Simulation summary

| formula | space group | theory | average DOS within approximately ±0.2 eV of the Fermi level [states/eV per atom] | VRH shear modulus G [GPa] | modulus of elasticity (Hill average) [GPa] | stiffness matrix element C11 [GPa] | stiffness matrix element C12 [GPa] | stiffness matrix element C13 [GPa] |
|---|---|---|---|---|---|---|---|---|
| SrIn2Ag3 | P6/mmm | DFT-PBEsol | 0.444 | 26.80 | 70.59 | 87.65 | 45.39 | 47.84 |